First-principles data

Within HSE06 on r2SCAN geometries, an In atom (bonded to 5 O; to 6 O without the defect; 2.66 Å from the defect) at an O vacancy holding one H (charge -1; as H on metal; the missing O was bonded to 2 In, 1 Ga and 1 Zn; nearest metals In at 1.9 Å, Ga at 1.9 Å, Zn at 2.0 Å, In at 2.7 Å and Ga at 3.6 Å) in a-InGaZnO₄ (cooling rate 270 K/ps) (remark: such values missed their lab check, which had only other elements; a learned potential made the glass; it may ionize in a larger cell; metals trap two of the electrons, and in HSE06 such forms are almost never as stable as charge +1) is found to have a quadrupole coupling C_Q of ¹¹⁵In of -151 MHz.